Simulation summary

At the r2SCAN+U+rVV10 level, MoIBr3 (space group C2/m) shows a N(EF) with SOC of 0.53 per eV per atom.
At the r²SCAN level, ZnPt8La3 (space group R3m) shows a N(EF) with SOC of 0.43 per eV per atom and an E_coh with spin-orbit coupling of 5.51 eV atom⁻¹.
According to r²SCAN, Au5Sr6As (space group Immm) has a N(EF) with SOC of 0.46 per eV per atom.
According to r²SCAN, Zn2AuAg2 (space group Immm) has a N(EF) with SOC of 0.25 per eV per atom.
At the r²SCAN level, Hf5Al2N3 (space group R-3m) shows a N(EF) with SOC of 0.34 per eV per atom and an E_coh with spin-orbit coupling of 6.48 eV atom⁻¹.
According to r²SCAN, IrCr5 (space group Cmmm) has a N(EF) with SOC of 0.65 per eV per atom and an E_coh with spin-orbit coupling of 3.99 eV atom⁻¹.
According to r²SCAN, Au6NbTi (space group C2/m) has a N(EF) with SOC of 0.51 per eV per atom.
According to r²SCAN, Sn2InCa3 (space group P4/mmm) has a N(EF) with SOC of 0.39 per eV per atom.